DFT results

AgCo₂F₆ (P-1) by r²SCAN+U → vibrational free energy (50 K) 44 meV/atom, vibrational free energy (100 K) 42 meV/atom, vibrational free energy (200 K) 28 meV/atom, vibrational free energy (298 K) 5 meV/atom, vibrational free energy (600 K) -106 meV/atom, vibrational free energy (1000 K) -311 meV/atom
C7H2NBr2Cl (P21/m) by r²SCAN+rVV10 → vibrational free energy (50 K) 145 meV/atom, vibrational free energy (100 K) 142 meV/atom, vibrational free energy (200 K) 132 meV/atom, vibrational free energy (298 K) 116 meV/atom, vibrational free energy (600 K) 43 meV/atom, vibrational free energy (1000 K) -98 meV/atom
MnCrGeO₆ (P4₂nm) by r²SCAN+U → vibrational free energy (50 K) 81 meV/atom, vibrational free energy (100 K) 81 meV/atom, vibrational free energy (200 K) 76 meV/atom, vibrational free energy (298 K) 65 meV/atom, vibrational free energy (600 K) -1 meV/atom, vibrational free energy (1000 K) -142 meV/atom
Li2Ti3O7 (P21/m) by r2SCAN → vibrational free energy (50 K) 74 meV/atom, vibrational free energy (100 K) 73 meV/atom, vibrational free energy (200 K) 67 meV/atom, vibrational free energy (298 K) 54 meV/atom, vibrational free energy (600 K) -20 meV/atom, vibrational free energy (1000 K) -173 meV/atom
Cs₂K₂TeO₅ (P4₂/mnm) by r2SCAN → vibrational free energy (50 K) 46 meV/atom, vibrational free energy (100 K) 42 meV/atom, vibrational free energy (200 K) 23 meV/atom, vibrational free energy (298 K) -5 meV/atom, vibrational free energy (600 K) -130 meV/atom, vibrational free energy (1000 K) -352 meV/atom
Ca2FeAlO5 (Ima2) by r²SCAN+U → vibrational free energy (50 K) 67 meV/atom, vibrational free energy (100 K) 66 meV/atom, vibrational free energy (200 K) 58 meV/atom, vibrational free energy (298 K) 42 meV/atom, vibrational free energy (600 K) -42 meV/atom, vibrational free energy (1000 K) -209 meV/atom
CsMgI3 (P63/mmc) by r²SCAN+rVV10 → vibrational free energy (50 K) 14 meV/atom, vibrational free energy (100 K) 3 meV/atom, vibrational free energy (200 K) -34 meV/atom, vibrational free energy (298 K) -83 meV/atom, vibrational free energy (600 K) -277 meV/atom, vibrational free energy (1000 K) -594 meV/atom
MnVO(PO₄) (P-1) by r²SCAN+U → vibrational free energy (50 K) 85 meV/atom, vibrational free energy (100 K) 84 meV/atom, vibrational free energy (200 K) 77 meV/atom, vibrational free energy (298 K) 63 meV/atom, vibrational free energy (600 K) -10 meV/atom, vibrational free energy (1000 K) -159 meV/atom
KTlO (C2/m) by r²SCAN+rVV10 → vibrational free energy (50 K) 30 meV/atom, vibrational free energy (100 K) 25 meV/atom, vibrational free energy (200 K) 2 meV/atom, vibrational free energy (298 K) -31 meV/atom, vibrational free energy (600 K) -176 meV/atom, vibrational free energy (1000 K) -427 meV/atom
IrIn₃ (Pnma) by r2SCAN → vibrational free energy (50 K) 20 meV/atom, vibrational free energy (100 K) 13 meV/atom, vibrational free energy (200 K) -14 meV/atom, vibrational free energy (298 K) -53 meV/atom, vibrational free energy (600 K) -216 meV/atom, vibrational free energy (1000 K) -493 meV/atom
ZnSeO3·H2O (P21/c) by r²SCAN+rVV10 → vibrational free energy (50 K) 128 meV/atom, vibrational free energy (100 K) 126 meV/atom, vibrational free energy (200 K) 117 meV/atom, vibrational free energy (298 K) 102 meV/atom, vibrational free energy (600 K) 24 meV/atom, vibrational free energy (1000 K) -128 meV/atom
ZrVSi (P4/nmm) by r2SCAN → vibrational free energy (50 K) 47 meV/atom, vibrational free energy (100 K) 46 meV/atom, vibrational free energy (200 K) 35 meV/atom, vibrational free energy (298 K) 15 meV/atom, vibrational free energy (600 K) -86 meV/atom, vibrational free energy (1000 K) -279 meV/atom
manganese telluride (F-43m) by r²SCAN+rVV10 → vibrational free energy (50 K) 22 meV/atom, vibrational free energy (100 K) 15 meV/atom, vibrational free energy (200 K) -13 meV/atom, vibrational free energy (298 K) -52 meV/atom, vibrational free energy (600 K) -216 meV/atom, vibrational free energy (1000 K) -493 meV/atom
AlSnSbO₆ (P-31c) by r2SCAN → vibrational free energy (50 K) 80 meV/atom, vibrational free energy (100 K) 80 meV/atom, vibrational free energy (200 K) 74 meV/atom, vibrational free energy (298 K) 63 meV/atom, vibrational free energy (600 K) -6 meV/atom, vibrational free energy (1000 K) -151 meV/atom
yttrium scandate (Ibca) by r2SCAN → vibrational free energy (50 K) 64 meV/atom, vibrational free energy (100 K) 63 meV/atom, vibrational free energy (200 K) 56 meV/atom, vibrational free energy (298 K) 41 meV/atom, vibrational free energy (600 K) -42 meV/atom, vibrational free energy (1000 K) -207 meV/atom
CuAlCr4S8 (F-43m) by r2SCAN → vibrational free energy (50 K) 48 meV/atom, vibrational free energy (100 K) 47 meV/atom, vibrational free energy (200 K) 36 meV/atom, vibrational free energy (298 K) 16 meV/atom, vibrational free energy (600 K) -85 meV/atom, vibrational free energy (1000 K) -276 meV/atom